Computed values

- NaAgSn [P63/mmc], Al replacing Sn, 1 out of 12: PBE+D3(BJ) density of states within about 0.4 eV of the Fermi energy 0.365 states/eV per atom
- LiNi2Sn [Fm-3m], (110) surface, 4.2 Å thick film: DFT-LDA calculated energy band gap 0.00 eV